Formula; Case; Functional; Remark; Result
polar Pca2₁ HfO₂ containing Sr on 6.25% of cation sites together with compensating O-site vacancies on 3.12% of O sites; (001) film at 0% biaxial strain, one quasi-random Hf30Sr2O62 cell, uniform polarization reversal with the polar and spacer layers swapping roles; DFT (PBEsol); not checked against measurements; "energy barrier to polarisation reversal, ΔE_b 69.8 meV per formula unit; ΔE(reversed − initial), same dopant site occupancy 53.6 meV per formula unit; P_s = ΔP/2 along the c axis 46.4 μC/cm²"
Ce-doped polar orthorhombic HfO₂ (Pca2₁) with Ce on 12.5% of cation sites; (111) film at -2% biaxial strain, one quasi-random Hf28Ce4O64 cell, uniform polarization reversal through the tetragonal structure; DFT (PBEsol); "not checked against measurements; the tetragonal structure is distorted"; "energy barrier to polarisation reversal, ΔE_b 47.0 meV per formula unit; ΔE(reversed − initial), same dopant site occupancy 11.1 meV per formula unit; P_s = ΔP/2 along the c axis 51.8 μC/cm²"
Zn and Sn co-doped wurtzite AlN (25% and 25% of cation sites, respectively); stress-free, one quasi-random Al24Zn12Sn12N48 cell, lowest unconstrained path found for polarization reversal in 48 formula units; DFT (r2SCAN); not checked against measurements; energy barrier to polarisation reversal, ΔE_b 86.4 meV per formula unit
C/O co-substituted wurtzite-type Al₀.₆₇Sc₀.₃₃N with anion fractions x_C = 4.17% and x_O = 4.17%; stress-free, one quasi-random Al32Sc16C2N44O2 cell, lowest unconstrained path found for polarization reversal in 48 formula units; DFT (PBEsol); not checked against measurements; energy barrier to polarisation reversal, ΔE_b 61.8 meV per formula unit
wurtzite ZnS doped with 41.7% Mg on the cation sites; stress-free, one quasi-random Zn28Mg20S48 cell, lowest unconstrained path found for polarization reversal in 48 formula units; HSE06 on r2SCAN+rVV10 geometries; not checked against measurements; energy barrier to polarisation reversal, ΔE_b 60.0 meV per formula unit
S-for-anion substituted Pca21 Hf₀.₅Zr₀.₅O₂, 1.56% of the anion sites; stress-free, one quasi-random Hf16Zr16O63S cell, uniform polarization reversal with oxygen crossing the cation planes, through Pbcm; HSE06 on r2SCAN+rVV10 geometries; not checked against measurements; energy barrier to polarisation reversal, ΔE_b 160.7 meV per formula unit
polar Pca2₁ HfO₂ containing Gd on 6.25% of cation sites together with compensating O-site vacancies on 1.56% of O sites; (001) film at 0% biaxial strain, one quasi-random Hf30Gd2O63 cell, uniform polarization reversal with oxygen crossing the cation planes, through Pbcm; DFT (PBEsol); not checked against measurements; "energy barrier to polarisation reversal, ΔE_b 162.5 meV per formula unit; ΔE(reversed − initial), same dopant site occupancy 3.4 meV per formula unit; P_s = ΔP/2 along the c axis 67.0 μC/cm²"
ZrO₂ in the polar orthorhombic (Pca2₁) phase with anion-site N (3.12%) and compensating vacancies on 1.56% of the O sites; (001) film at -2% biaxial strain, Zr32O61N2 cell, lowest unconstrained path found for polarization reversal in 32 formula units; r2SCAN+rVV10; not checked against measurements; energy barrier to polarisation reversal, ΔE_b 29.8 meV per formula unit
In and Gd co-doped wurtzite AlN (16.7% and 16.7% of cation sites, respectively); stress-free, one quasi-random Al32In8Gd8N48 cell, uniform polarization reversal through the layered hexagonal structure; HSE06 on r2SCAN+rVV10 geometries; not checked against measurements; energy barrier to polarisation reversal, ΔE_b 282.9 meV per formula unit
wurtzite Al₀.₇₅Sc₀.₂₅N carrying Si on the cation sublattice at 2.08% site occupancy and C on the anion sublattice at 2.08% site occupancy; stress-free, one quasi-random Al35Sc12SiCN47 cell, lowest unconstrained path found for polarization reversal in 48 formula units; DFT (r2SCAN); not checked against measurements; energy barrier to polarisation reversal, ΔE_b 75.9 meV per formula unit
Mg and Sn co-doped wurtzite GaN (4.17% and 4.17% of cation sites, respectively); stress-free, one quasi-random Ga44Mg2Sn2N48 cell, uniform polarization reversal through the layered hexagonal structure; DFT (PBEsol); not checked against measurements; "energy barrier to polarisation reversal, ΔE_b 430.4 meV per formula unit; ΔE(reversed − initial), same dopant site occupancy 0.8 meV per formula unit; P_s = ΔP/2 along the c axis 131.7 μC/cm²"
polar Pca2₁ ZrO₂ containing Lu on 6.25% of cation sites together with compensating O-site vacancies on 1.56% of O sites; (001) film at -2% biaxial strain, one quasi-random Zr30Lu2O63 cell, lowest unconstrained path found for polarization reversal in 32 formula units; DFT (LDA); not checked against measurements; energy barrier to polarisation reversal, ΔE_b 16.8 meV per formula unit
Li and Zr co-doped wurtzite GaN (12.5% and 25% of cation sites, respectively); stress-free, one quasi-random Ga30Zr12Li6N48 cell, uniform polarization reversal through the layered hexagonal structure; DFT (r2SCAN); not checked against measurements; "energy barrier to polarisation reversal, ΔE_b 155.1 meV per formula unit; ΔE(reversed − initial), same dopant site occupancy -3.2 meV per formula unit; P_s = ΔP/2 along the c axis 108.8 μC/cm²"
polar orthorhombic (Pca21) Hf0.5Zr0.5O2 with Sc on 12.5% of the cation sites and compensating vacancies on 3.12% of the O sites; (001) film at 0% biaxial strain, one quasi-random Hf14Zr14Sc4O62 cell, lowest unconstrained path found for polarization reversal in 32 formula units; HSE06 on r2SCAN+rVV10 geometries; not checked against measurements; energy barrier to polarisation reversal, ΔE_b 23.2 meV per formula unit
polar Pca2₁ HfO₂ containing Y on 6.25% of cation sites together with compensating O-site vacancies on 1.56% of O sites; (001) film at -3% biaxial strain, one quasi-random Hf30Y2O63 cell, lowest unconstrained path found for polarization reversal in 32 formula units; DFT (r2SCAN); "not checked against measurements; the path passes a structure below both polar states"; energy barrier to polarisation reversal, ΔE_b 25.8 meV per formula unit
polar orthorhombic (Pca21) ZrO2 with Zn on 6.25% of the cation sites and W on 6.25% of the cation sites; stress-free, one quasi-random Zr28Zn2W2O64 cell, uniform polarization reversal through the tetragonal structure; DFT (r2SCAN); not checked against measurements; "energy barrier to polarisation reversal, ΔE_b 21.3 meV per formula unit; ΔE(reversed − initial), same dopant site occupancy -2.8 meV per formula unit; P_s = ΔP/2 along the c axis 49.0 μC/cm²"